Compound	Space group	Functional	Remark	Mixing enthalpy with respect to P3m1 B₂NP and P3m1 B₂NAs [meV/atom]
B6N3As2P	P31m	GFN1-xTB (tight binding)	doubtful: the cell and its end members may not have kept one structure	11.23